DFT results

The initial uptake of W(CO)6 after the inhibitor (dimethylamino)trimethylsilane (100 Pa; a full layer wherever it stays) on bare TiN(100) versus amorphous SiO2 with 4.1 OH per nm² (p_precursor = 10 Pa) was studied in transition-state theory on r2SCAN+rVV10 (no better than guessing on published processes) (remark: this method missed its lab check on sticking probabilities; first steps on ideal surfaces, not a film's selectivity; one patch of a glass that a learned potential made; the limits are for a further step that takes 1 s or no time; the slab has a lower form; this approach missed its lab check on selectivity; uptake on SiO2 is rough), where its lower limit of log10 of the uptake rate on TiN(100) over that on SiO2 (250 °C) equals 19.0 and its upper limit of log10 of the uptake rate on TiN(100) over that on SiO2 (250 °C) equals 21.2.